Simulation summary

| formula | system | theory | remark | ²H quadrupole coupling constant C_Q [MHz] | asymmetry η_Q of the quadrupole coupling tensor |
|---|---|---|---|---|---|
| amorphous InGaZnO4 of low density (4.75 g/cm³) | H atom (neighbours Ga at 1.68 Å (which has 4 O), Zn at 1.83 Å (3 O); nearest O at 2.55 and 2.59 Å) at interstitial H (charge -1; as H on metal; nearest metals Ga at 1.7 Å, Zn at 1.8 Å, Ga at 3.1 Å, In at 3.4 Å and In at 3.5 Å) | LAK on r2SCAN geometries | such values missed their lab check, which had only other elements; a learned potential made the glass; usually not the lowest form at this charge | 0.062 | 0.26 |